First-principles data

zinc-blende CdTe, iodine incorporated on the tellurium sublattice (I_Te), charge +1, atom: Cd with 3 Te at 2.79 to 2.80 Å and 1 I at 3.11 Å, 3.1 Å from the defect | r²SCAN ΔSCF (remark: such values missed their lab check, which had only other elements) | Cd 3d core-level shift (CLS) referenced to the ideal bulk crystal: 0.52 eV | Cd 3d initial-state CLS vs. defect-free bulk: 0.47 eV | core-hole screening component of the cadmium 3d XPS chemical shift vs. the defect-free crystal: 0.05 eV